Compound & Symmetry & Case & Functional & Remark & Result \\
\hline
monoclinic Sr$_6$Si$_2$SO & C2/m & - & LDA & doubtful: it includes the strain energy of another functional's geometry & energy of mixing from Sr3SiO and Sr3SiS in the Imma structure 26.13 meV/atom \\
trigonal Al$_2$In$_2$PAs$_3$(11$\bar{2}$0) surface & P3m1 & 8.2 Å film & HSE06 & - & calculated band gap 2.22 eV \\
tetragonal NiCo$_3$Mn$_4$ & I4/mmm & - & MEAM (force field) & - & lowest optical phonon at the zone centre (negative if imaginary) 50.12 cm⁻¹ \\
ZrTa2C3 & Immm & neutral B interstitial, 30-atom cell & r2SCAN & - & density of states within about 0.4 eV of the Fermi level 0.249 states/eV per atom \\
G-phase Al$_{16}$Ni$_7$Ti$_6$ & - & tin on the aluminum site (SnAl) (12-fold site), 1 in 16 & PBEsol & - & density of states within about 0.4 eV of the Fermi level 0.442 states/eV per atom \\
hexagonal close-packed Ba(10$\bar{1}$0) surface & - & 3.8 Å film & HSE06 & doubtful: it includes the strain energy of another functional's geometry & surface energy 0.37 J/m² \\
monoclinic Co$_5$Cr(0 1 0) surface & Cm & 7.4 Å film & PBEsol & doubtful: the cells may be in different spin or electronic states, so their differences needn't come from the stated change & surface energy 3.18 J/m² \\
KTaO3 & R-3 & (10-11) surface, 13.6 Å film & HISS & - & electron affinity 0.97 eV \\
tetragonal NbTiSe & P4/nmm & free-standing 2D crystal, 1 layer & r2SCAN+D3(BJ) & - & mean distance to the nearest neighbour 2.654 Å; height between the outermost atoms 7.063 Å; lattice constant a 3.342 Å \\
tetragonal ReLa$_2$O$_5$(1 0 0) surface & I4/m & 8.9 Å film & optPBE-vdW & - & electron affinity 2.37 eV \\
KNaC2 & Pnma & Rb substituting for K, 1 in 8 & TM & doubtful: it includes the strain energy of another functional's geometry & substitution energy 0.12 eV \\
triclinic Ga$_{22}$Li$_2$Ge$_3$ & P1 & middle pair & PBEsol & doubtful & density of states within about 0.4 eV of the Fermi level 0.326 states/eV per atom \\